At the DD-r2SCAN level, Se on O's site in α-quartz SiO2 (space group P3221) (net spin 1 μB at charge -1 and 0 μB at charge -2, in a metastable form at charge -1) (remark: one charge is never the lowest (negative U); such values missed their lab check) shows a photon energy of vertical emission on electron capture at charge -1, if radiative of 2.37 eV, a vertical optical transition energy for electron ionization at q = -2 of 4.52 eV, a vertical optical emission energy, defect to valence band, charge -2 before capture of 6.06 eV and a vertical photoionization energy for hole emission from charge state -1 of 8.21 eV.

At the PBEsol + transition-state theory with r2SCAN vibrations level, TiSi2 (space group Fddd) (0.2 at.% excess Ti, with a the shortest axis and c the longest) (remark: the same calculation in r2SCAN missed its lab check on diffusion in compounds; leaves out a mechanism that could be faster; a lower path may exist) shows an activation energy for net-transport (non-tracer) diffusion of whole formula units along the b axis at 300 °C of 3.47 eV, a common logarithm of the b-axis net-transport diffusivity (not the tracer value) of whole formula units in cm²/s at 100 °C of -47.5, a common logarithm of the b-axis net-transport diffusivity (not the tracer value) of whole formula units in cm²/s at 300 °C of -31.2 and a common logarithm of the b-axis net-transport diffusivity (not the tracer value) of whole formula units in cm²/s at 400 °C of -26.6.

At the PBEsol on rescaled r2SCAN geometries level, interstitial B paired with Si substituting for Cu in Cu (space group Fm$\bar{3}$m) (cell with 108 lattice sites, defect–defect distance 3.31 Å, 3 bridging host atoms, B 6-fold coordinated to Cu) (remark: not checked against measurements; the lone B has another site of nearly the same energy) shows a binding energy of the complex (positive if association is favoured) of -0.102 eV.

According to CCSD(T)//ωB97X-D3(BJ), the gas-phase dissociative ionization e⁻ + SnMe(NH2) → Sn(NH2) + CH3⁺ + 2 e⁻ (remark: not checked against measurements) has a minimum energy thermochemically required for the reaction at 0 K of 12.27 eV.

According to transition-state theory on rev-vdW-DF2//r2SCAN+rVV10, the reaction O-[C6H11]* + HfCp(NMe2)3 → O-Hf(C5H5)(NMe2)2* + [C6H11]NMe2 (HfCp(NMe2)3 = (cyclopentadienyl)tris(dimethylamido)hafnium) at a full inhibitor layer of 3-hexyne (bound by hexyne + H* → C6H11*; 2.5 per nm²), less one molecule per cell, on amorphous HfO$_{2}$ with 6.7 OH/nm² (10 Pa gas pressure, 1.19 nm² cell) (remark: not checked against measurements; an unconfirmed saddle; one patch of a glass that a learned potential made; with estimated vibrations) has a log10 k$_{fwd}$ (k$_{fwd}$ in s⁻¹, adsorbed reactant) at 250 °C of -4.4.

According to B2GP-PLYP-D3(BJ)//ωB97X-D3(BJ), gaseous SiEtCl (name: chloro(ethyl)silicon) has an adiabatic electron affinity of 0.87 eV.

At the r2SCAN on r2SCAN+rVV10 geometries level, a C atom (bonded to H and 2 C, and to Ir of the surface; C-C 1.42 to 1.51 Å, C-surface Ir 2.17 Å; one of 3 alike) of intact adsorbed benzene on Ir(111)-(2×2)-O (θ = 1/4, fcc sites) (adsorption density 0.98 nm⁻²) (remark: a bond of the surface opens) shows a ground-state partial charge on C from Bader analysis of -0.08 e, a C Bader charge (core-hole state, incl. hole charge) of -1.15 e, a change in adsorbate Bader electron population from the ground state to the core-hole state (overestimates electron transfer) of 0.85 and a max–min spread in initial-state C 1s chemical shifts among like atoms of 0.05 eV.

At the transition-state theory on CCSD(T)//PBE0-D3(BJ) level, the gas-phase reaction PH2(NEtMe) → PH3 + MeN=CHMe (remark: not checked against measurements) shows a decadic logarithm of k∞ in s⁻¹ at a temperature of 200 °C of -24.2, a decadic logarithm of k∞ in s⁻¹ at a temperature of 300 °C of -17.6 and a decadic logarithm of k∞ in s⁻¹ at a temperature of 400 °C of -13.0.